DFT results

[mBJ] CaTaNO2 (Imma): hole mass (harmonic mean over directions) = 0.486 m_e
[DFT-PBEsol] Sr2Cu2Cr2TeS5 (No. 6): volume = 19.7 Å³/atom